At the PET-OMat-S+D3(BJ) (machine-learned potential) level, MgB2Br8 [P-3m1] shows a softest optical mode frequency at q = 0 (negative if unstable) of -49.67 cm^-1.
According to rigid-ion Morse (force field), MgZnO2 [P-6m2] (ε_[0001] = +1.6%, uniaxial) has an E_strained − E_unstrained of 1.720 meV atom⁻¹ and a σ (uniaxial, tension positive) of 3.026 GPa.
According to r²SCAN, TiTa [Cmmm] (keeping the TiMo lattice) has a DOS within ~0.2 eV of EF of 1.424 states/eV per atom and an avg. Fermi velocity vF of 4.062 10⁵ m/s.
According to WC, rock-salt ZrAs has a DOS within ~0.2 eV of EF of 0.496 states/eV per atom and an avg. Fermi velocity vF of 7.364 10⁵ m/s.
According to PBE, W3Pd2Si4 [C2/m] (remark: doubtful: it includes the strain energy of another functional's geometry) has an E_f of 0.03 eV/atom.
According to MACE-MPA-0 (machine-learned potential), ScInN2 [R-3m] (biaxial ε∥ = +2%, (0001) plane) has a volume of 12.5 A^3/atom.
According to MACE-MPA-0+D3(BJ) (machine-learned potential), Cs2PbO3 [Cmcm] (+2% biaxial strain in the (001) plane) has an E_strained − E_unstrained of 4.322 meV atom⁻¹ and an average in-plane stress (tensile positive) of 1.427 GPa.
According to revTPSS, Mg4SSe3 [R3m] has a volume of 25.6 A^3/atom.